Computed values

1. tetragonal SrTiO3 [I4/mcm], Tc substitutional on Ti, charge -1, spin 1, about C2h symmetry, nucleus: Ti with 6 O at 1.87 to 2.00 Å, 3.88 Å from the atom with the most spin, mean of 2 alike: r2SCAN on HSE06 geometries (remark: not checked against measurements; some of the distortion may be the host's own) e²qQ/h of ⁴⁷Ti -12.8 MHz
2. reaction Ni(CH2CHCH2)(Cp)* → Ni(CH2CHCH)(Cp)* + H* on Ni/Si-terminated NiSi(111) precovered with 2.6 H per nm², slab cell with a surface area of 1.16 nm²: rev-vdW-DF2 (remark: this method missed its lab check on clean surfaces' barriers; the layer rearranges into a higher form than its reference, and a lower one may exist; the surface itself rearranges) activation energy (Ea) relative to the adsorbed reactant state 1.12 eV
3. zincite (ZnO), Pd substitutional on Zn, charge +2, spin 1, about C3v symmetry, nucleus: Zn with 4 O at 1.94 to 2.01 Å, 3.37 Å from the atom with the most spin, mean of 6 alike: HSE06 (remark: the isotropic part lacks core polarization) ⁶⁷Zn Fermi contact parameter a -3.51 MHz, ⁶⁷Zn anisotropic hyperfine constant b (A∥ = a + 2b) 0.71 MHz
4. gaseous PtMe, name: methylplatinum: binary-encounter-Bethe (BEB) theory on G0W0 levels//ωB97X-D3(BJ) (remark: not checked against measurements) total electron-impact ionization cross section at the peak 11.9 Å², electron energy E_max at peak ionization cross section 68 eV
5. non-crystalline In–Ga–Zn oxide with [In]:[Ga]:[Zn] = 4:1:1, O atom (bonded to 3 In; to 4 In without the defect; 2.35 Å from the defect) at an O vacancy (charge +2; the missing O was bonded to 4 In; nearest metals In at 2.0 Å, In at 2.6 Å, In at 2.6 Å, In at 2.7 Å and In at 3.6 Å): r2SCAN (remark: not checked against measurements; a learned potential made the glass; includes a lasting rearrangement of the glass; without the cell's charged background, about 0.2 eV higher per unit of positive charge; with the core hole its sign may differ) initial-state ΔBE(O 1s) vs. the O mean in the defect-free film 0.07 eV, initial-state chemical shift of the O 1s XPS binding energy from the same atom's defect-free value -0.03 eV
6. clean (001)-oriented monoclinic HfO2 surface, surface Hf atom (bonded to 4 O, and to O of the adsorbate; 0.9 Å below the adsorbate-free surface's top heavy atom) beside intact adsorbed H2O2, adsorbate coverage of 0.95 per nm²: PBEsol ΔSCF on r2SCAN+rVV10 geometries (remark: its lab check passed, but had no case like this; the surface is metastable, as it has a lower form; at best metastable, as a reacted form is lower; a bond of the surface opens; less sure for a transition metal in a compound) Hf 4f7/2 binding energy shift relative to the substrate peak 0.25 eV
7. amorphous In-Ga-Zn oxide (In:Ga:Zn = 3:2:1), O atom (bonded to 1 In, 1 Ga and 2 Zn; to 1 Ga and 2 Zn without the defect; 3.30 Å from the defect) at interstitial H (charge -1; as a hydroxyl; nearest metals Ga at 2.4 Å, Ga at 2.5 Å, Zn at 2.5 Å, In at 2.7 Å and In at 2.7 Å): HSE06 on r2SCAN geometries (remark: such values missed their lab check; a learned potential made the glass; it may ionize in a larger cell; metals trap two of the electrons, and in HSE06 such forms are almost never as stable as charge +1) ¹⁷O quadrupole coupling constant (C_Q) 2.63 MHz
8. diamond-cubic Ge [Fd-3m], B–P defect pair (B_Ge–P_Ge), at the measured lattice, charge 0, C3v symmetry, atom: the defect's P, with 1 B and 3 Ge as neighbours: r2SCAN largest eigenvalue of the on-site force-constant matrix (all other atoms held fixed) 10.7 eV/Å², on-site force constant along the intermediate principal axis (all other atoms fixed) 10.7 eV/Å², self-force constant along the softest principal axis with the rest of the lattice frozen 10.5 eV/Å²